Computed values

## ZrNb2C2 in No. 71
GGA-PBEsol results
lowest optical phonon at the zone centre (negative if imaginary): 170.3 cm⁻¹

## TaCo6Ge6 in P6/mmm
PET-OMat-S (machine-learned potential) results
lowest optical phonon at the zone centre (negative if imaginary): -99.96 cm⁻¹

## BaGaAl in No. 187
MACE-MPA-0 (machine-learned potential) results
lowest optical phonon at the zone centre (negative if imaginary): 69.80 cm⁻¹

## Sc2IrPt in P4/mmm
MACE-MPA-0 (machine-learned potential) results
lowest optical phonon at the zone centre (negative if imaginary): 80.78 cm⁻¹

## Mg3Y3Cu2Ga in No. 189
PET-OMat-S (machine-learned potential) results
lowest optical phonon at the zone centre (negative if imaginary): 83.80 cm⁻¹

## RhGaSb in No. 216
PET-OMat-S (machine-learned potential) results
lowest optical phonon at the zone centre (negative if imaginary): 134.8 cm⁻¹

## SrRhZnIn in No. 160
GGA-PBEsol results
lowest optical phonon at the zone centre (negative if imaginary): 84.34 cm⁻¹

## Au2Cu3InSn6 in No. 164
PET-OMat-S (machine-learned potential) results
lowest optical phonon at the zone centre (negative if imaginary): 32.15 cm⁻¹

## Ca2Mg5Y in No. 139
GGA-PBEsol results
lowest optical phonon at the zone centre (negative if imaginary): 77.68 cm⁻¹

## CrAl4 in No. 87
SevenNet-l3i5 (machine-learned potential) results
remark: doubtful: it relaxed to a cell whose proportions differ from the given one's by over 8%
lowest optical phonon at the zone centre (negative if imaginary): 177.7 cm⁻¹

## CoNi3Cu2 in No. 156
GGA-PBEsol results
lowest optical phonon at the zone centre (negative if imaginary): 71.55 cm⁻¹

## Ta2Rh2In in No. 139
PET-OMat-S (machine-learned potential) results
lowest optical phonon at the zone centre (negative if imaginary): 88.16 cm⁻¹

## La2Ag2O5 in No. 12
SevenNet-0 (machine-learned potential) results
lowest optical phonon at the zone centre (negative if imaginary): 61.82 cm⁻¹

## InGa4PSb4 in No. 160
PET-OMat-S (machine-learned potential) results
lowest optical phonon at the zone centre (negative if imaginary): 28.90 cm⁻¹

## ScZrTe in P4/nmm
PET-OMat-S (machine-learned potential) results
lowest optical phonon at the zone centre (negative if imaginary): 85.06 cm⁻¹

## Hf3TaNi2 in No. 42
GGA-PBEsol results
lowest optical phonon at the zone centre (negative if imaginary): 92.24 cm⁻¹

## Rb2NaIrCl6 in No. 164
GGA-PBEsol results
lowest optical phonon at the zone centre (negative if imaginary): 37.83 cm⁻¹

## Fe3Co3Pt2Ni2 in No. 99
EAM (force field) results
remark: doubtful: it relaxed to a cell whose proportions differ from the given one's by over 8%
lowest optical phonon at the zone centre (negative if imaginary): 65.77 cm⁻¹

## WMo4S10 in No. 8
rVV10 results
lowest optical phonon at the zone centre (negative if imaginary): 68.12 cm⁻¹

## In4AlP4As in No. 119
r²SCAN results
lowest optical phonon at the zone centre (negative if imaginary): 50.01 cm⁻¹

## BaPdTe in No. 109
PET-OMat-S (machine-learned potential) results
lowest optical phonon at the zone centre (negative if imaginary): 46.92 cm⁻¹

## TiVMoPt in No. 216
PET-MAD-S 1.6 (machine-learned potential) results
lowest optical phonon at the zone centre (negative if imaginary): 149.8 cm⁻¹

## HfCo6Zn5 in No. 65
GGA-PBEsol results
lowest optical phonon at the zone centre (negative if imaginary): 68.80 cm⁻¹

## KCuTe in No. 187
GGA-PBEsol results
lowest optical phonon at the zone centre (negative if imaginary): 90.69 cm⁻¹

## Ba2AgCu in No. 160
PET-OMat-S (machine-learned potential) results
lowest optical phonon at the zone centre (negative if imaginary): 50.57 cm⁻¹

## Cu4MnTe4 in No. 121
GGA-PBEsol results
lowest optical phonon at the zone centre (negative if imaginary): 56.61 cm⁻¹

## Sc2RuNi in No. 123
PET-OMat-S (machine-learned potential) results
lowest optical phonon at the zone centre (negative if imaginary): 139.5 cm⁻¹

## NbW3Mo6 in No. 11
SevenNet-l3i5 (machine-learned potential) results
lowest optical phonon at the zone centre (negative if imaginary): 83.01 cm⁻¹

## Ti3Rh2Pt2 in C2/m
GGA-PBEsol results
lowest optical phonon at the zone centre (negative if imaginary): 97.23 cm⁻¹

## LaFe2PN in No. 63
GGA-PBEsol results
lowest optical phonon at the zone centre (negative if imaginary): 131.9 cm⁻¹

## Ta4NbC5 in No. 87
GGA-PBEsol results
lowest optical phonon at the zone centre (negative if imaginary): 129.0 cm⁻¹

## Ta8Rh in No. 139
PET-OMat-S (machine-learned potential) results
lowest optical phonon at the zone centre (negative if imaginary): 87.46 cm⁻¹